- tungstenite (tungsten(IV) sulfide) (P6₃/mmc, no. 194), interstitial titanium (Tiᵢ): HSE06 (remark: a lower state may be missing; a less sure level; may be too deep; less sure for a partly filled d or f shell; this method missed its lab check) E(+/0) - E_VBM 1.50 eV, donor ionization energy (+/0) 0.09 eV